Calculated properties

PET-OMat-S (machine-learned potential) gives ordered Mg0.5Cd0.5Se (No. 8) a maximum zone-centre vibrational frequency of the computational cell of 280.4 cm^-1 and a CdSe–MgSe mixing energy (F-43m endmembers as reference) of 0.930 meV atom⁻¹.